Compound, Space group, Functional, Result
LaHfN2, R-3m, r²SCAN, E_surf for the lowest-energy termination of the most easily formed face in the N-rich limit 1.10 J m⁻²; work function of the most stable termination of the lowest-energy surface in the N-rich limit 1.71 eV
hafnium zirconium nitride HfZr4N5, "I4/m, #87", r²SCAN, E_surf for the lowest-energy termination of the most easily formed face in the N-rich limit 1.56 J m⁻²
Ti3GeN2, P63/mmc, r²SCAN, E_surf for the lowest-energy termination of the most easily formed face in the N-rich limit 1.60 J m⁻²; work function of the most stable termination of the lowest-energy surface in the N-rich limit 3.30 eV
titanium tin nitride Ti3SnN2, "P63/mmc, #194", r²SCAN, E_surf for the lowest-energy termination of the most easily formed face in the N-rich limit 1.36 J m⁻²
titanium nitride Ti6N5, "C2/m, #12", r²SCAN, E_surf for the lowest-energy termination of the most easily formed face in the N-rich limit 1.64 J m⁻²; work function of the most stable termination of the lowest-energy surface in the N-rich limit 2.88 eV
scandium zirconium nitride Sc5ZrN6, "C2/m, #12", r²SCAN, E_surf for the lowest-energy termination of the most easily formed face in the N-rich limit 1.43 J m⁻²; work function of the most stable termination of the lowest-energy surface in the N-rich limit 2.42 eV
δ′-Ti2N, I41/amd, r²SCAN, E_surf for the lowest-energy termination of the most easily formed face in the N-rich limit 2.06 J m⁻²; work function of the most stable termination of the lowest-energy surface in the N-rich limit 3.58 eV
hafnium zirconium nitride Hf4ZrN4, "I4/m, #87", r²SCAN, E_surf for the lowest-energy termination of the most easily formed face in the N-rich limit 1.68 J m⁻²; work function of the most stable termination of the lowest-energy surface in the N-rich limit 2.58 eV
zirconium tantalum nitride ZrTaN, "P4/nmm, #129", r²SCAN, E_surf for the lowest-energy termination of the most easily formed face in the N-rich limit 1.48 J m⁻²; work function of the most stable termination of the lowest-energy surface in the N-rich limit 1.97 eV
hafnium zirconium nitride HfZrN2, "R-3m, #166", r²SCAN, E_surf for the lowest-energy termination of the most easily formed face in the N-rich limit 1.48 J m⁻²; work function of the most stable termination of the lowest-energy surface in the N-rich limit 2.33 eV